r²SCAN predicts that intermetallic Ta6RhAu (Pm-3) has a K_0 of 227 GPa.
r2SCAN's bands fitted to HSE06's (with spin-orbit coupling) predicts that tetradymite (Bi2Te2S) (temperature: 600, bands: hse06, doping: 19) has a HSE06+SOC band gap of the bands used (negative for band overlap) of 0.18 eV.
HSE06 with spin-orbit coupling gives KAgGeF6 (P312) a calculated E_g of 4.82 eV.
r²SCAN gives the (201) surface of LaAu3Si2 (C2/m) a WF of 3.44 eV.
HSE06+D3 gives CuPt-ordered Ga0.5Al0.5As a formation enthalpy of -0.48 eV/atom.
Boltzmann equation in r2SCAN, with Ta's mass set to 45 gives magnesium nickel tantalum oxide (Mg2NiTa2O8) (C2/m) (temperature: 300, grain: 50, mass of: Ta, mass: 45.0) (remark: without scattering by spins) a r2SCAN lattice thermal conductivity κ_lat in the b direction at 300 K from the Boltzmann transport equation with one element's mass altered of 14.18 W/m-K, a phonon thermal conductivity in the c direction at 300 K from the BTE with r2SCAN force constants and one element assigned a different mass of 8.92 W/m-K and an average lattice thermal conductivity at 300 K for a grain size of 50 nm (BTE, r2SCAN, atomic mass of one element modified) of 6.10 W/m-K.
r²SCAN gives Y4GeTe3 (R-3m) a crystal density of 5.89 g/cm3, a decomposition energy (negative if stable) of 43 meV/atom, an E_coh per atom of 4.88 eV/atom and a total DOS at the Fermi energy of 0.36 per eV per atom.
the Boltzmann equation for a metal (r2SCAN, scaled by Ziman's formula, with PBEsol's spin-orbit correction) gives Ta4Nb4W (I4/mmm) (spin-orbit: if heavy) a phonon-limited resistivity at 77 K from the Ziman formula (r2SCAN, including any spin-orbit correction) of 4.38 μΩ cm.
r2SCAN, on the structure from r2SCANh gives lead platinum oxide (Pb2PtO4) (Pbam) a high-frequency dielectric constant calculated with r2SCAN of 6.46.
HSE06 gives hafnium zirconium nitride (HfZr2N4) (Cmcm) a maximum phonon frequency ω_max at Γ (HSE06, no NAC) of 720 1/cm.
HSE06, on the structure from r2SCANh gives ordered Mg0.5Hg0.5Se (Pmn21) an ion-clamped dielectric constant from the HSE06 hybrid functional of 6.26.
r2SCAN0, of the electrons alone, at long wavelengths predicts that calcium rhodium oxide (CaRh2O4) (Pnma) has an optical birefringence of 0.179 and a refractive index n of 2.391.
Boltzmann equation in the hybrid HSE06 predicts that scandium germanide (Sc4Ge3) (I-43d) has a mean relative phonon linewidth at 300 K (HSE06) of 0.8 %.
the free ion's multiplets gives Ba2NdSbO6 (R-3) an effective paramagnetic moment μ_eff of the isolated f-electron ion at 300 K of 3.7 μ_B.
r2SCAN+rVV10 gives gadolinium manganese silicide (GdMnSi) (P4/nmm) a degree of spin polarization of the current of 16 %, a square root of the Fermi-surface average of v_F² of 2.06 10⁵ m/s, a lowest plasma frequency ω_p along any direction of 1.47 eV, a resistivity × mean free path (ρλ) of 49.2 10⁻¹⁶ Ω m², a resistivity × electron MFP, best axis of 46.2 10⁻¹⁶ Ω m² and a highest ρλ among the transport axes of 50.8 10⁻¹⁶ Ω m².
r2SCAN with the gap of HSE06, with independent particles gives B3 magnesium telluride a highest principal refractive index n_max (λ → ∞) of 2.27 and a Wemple–DiDomenico oscillator energy of 5.8 eV.
HSE06 gives samarium scandate (Pnma) a crystal density of 6.39 g/cm3 and a decomposition energy (negative if stable) of -8 meV/atom.
r²SCAN gives the (100) surface of barium strontium tungsten oxide (Ba2SrWO6) (C2/m) a surface energy σ of 0.90 J m⁻².
r2SCAN+rVV10 predicts that Cu2CdGeTe3Se (Cm) has a net magnetic moment μ of 0.00 μB/atom.
r2SCAN+rVV10 predicts that the (0001) surface of bismuth gallium sulfide (Bi4Ga2S9) (P-3c1) has a surface energy σ of 0.27 J m⁻².
r²SCAN predicts that L10 TiGa has a volume of 15.4 Å³/atom.
r2SCAN+rVV10 gives the (310) surface of Na2MgSnTe4 (I-42m) a surface energy σ of 0.38 J m⁻².
r²SCAN gives niobium gallium carbide (Nb4GaC2) (Cmcm) a crystal density of 7.91 g/cm3, a decomposition energy (negative if stable) of 26 meV/atom, an E_coh per atom of 6.85 eV/atom and a total DOS at the Fermi energy of 0.42 per eV per atom.
r2SCAN+rVV10 gives Ga4SnSb2Te (I-42m) a crystal density of 5.51 g/cm3, a decomposition energy (negative if stable) of 21 meV/atom and an E_coh per atom of 3.15 eV/atom.
r²SCAN predicts that LiN (Immm) has a formation enthalpy of -0.39 eV/atom.
HSE06 gives tetragonal barium peroxide a calculated minimum direct band gap of 3.82 eV.
AMSET without the carriers' screening of phonons (r2SCAN's bands fitted to HSE06's, with spin-orbit coupling) gives clinopyroxene CaMgGe2O6 a Fröhlich scattering fraction for holes in the impurity-free crystal at 900 K of 98 %, an AMSET peak σS² along the most favorable axis divided by σS² along the least favorable axis at equal p-type doping and 900 K of 4.6, a maximum p-type power factor along the best axis at 900 K from AMSET of 2.1 μW/(cm K²), a σ (p = 10¹⁹ cm⁻³, 900 K, AMSET) of 0.00 S/cm and an AMSET carrier mobility at a p-type doping level of 10¹⁹ cm⁻³ and T = 900 K of 0.0 cm2/V·s.
r²SCAN predicts that zirconium tin oxide (ZrSnO4) (Cmmm) has a phononic thermal conductivity κ_ph parallel to the crystallographic a axis at 300 K from the BTE at the r2SCAN level of 24.21 W/m-K, a κ_ph(300 K) parallel to b from the Peierls–Boltzmann equation at the r²SCAN level of 25.82 W/m-K, a κ_L,c(300 K) from DFT (r2SCAN) + phonon BTE of 39.23 W/m-K, a cutoff MFP giving half of the total lattice thermal conductivity at 300 K by the BTE with the r2SCAN meta-GGA of 63.0 nm, an average LTC at 300 K excluding isotope scattering, from r2SCAN Boltzmann transport calculations of 30.60 W/m-K and a four-phonon contribution to the total scattering rate of heat-carrying phonons at 300 K (BTE, r2SCAN) of 4.0 %.
r2SCAN+U gives perovskite TbVO3 (Pnma) a formation enthalpy of -3.30 eV/atom.
Ziman's formula (on r2SCAN's electron-phonon coupling, with PBEsol's spin-orbit correction) gives LiHg2 (I4/mmm) a relative increase in electron-phonon resistivity with temperature at 300 K in r²SCAN (spin-orbit correction included, if any) of 0.342 % per K.
r²SCAN gives LaPr3Al4O12 (R32) (remark: 4f moments left out) a net magnetic moment μ of 0.00 μB/atom.
the bands' velocities (r2SCAN, with PBEsol's spin-orbit correction) predicts that tungsten aluminum boride (W2AlB2) (Cmmm) (spin-orbit: if heavy) has an unscreened plasma frequency ω_p from the r²SCAN functional of 5.00 eV.